Within HSE06+SOC, electrons in Tl2PdSe2 (Pbam) is found to have a thermopower at 600 K for a doping level of 1e+18 cm⁻³ of -104 uV/K, a thermopower at 600 K for a doping level of 1e+19 cm⁻³ of -164 uV/K, a thermopower at 600 K for a doping level of 1e+20 cm⁻³ of -236 uV/K and a thermopower at 600 K for a doping level of 1e+21 cm⁻³ of -102 uV/K.